First-principles data

r2SCAN+rVV10 predicts that a C atom (bonded to H, C and 2 Co) of intact adsorbed dicobalt hexacarbonyl tert-butylacetylene on pristine (-111) facet of m-HfO₂ (0.76 nm⁻² coverage) (remark: at best metastable, as a reacted form is lower) has a bond length d(C-H) of 1.08 Å, an internuclear distance of the carbon-carbon bond of 1.34 Å, a shortest C-Co bond distance of 1.91 Å, a longest C–Co bond of 2.02 Å and a height relative to the topmost heavy atom of the surface before adsorption of 4.3 Å.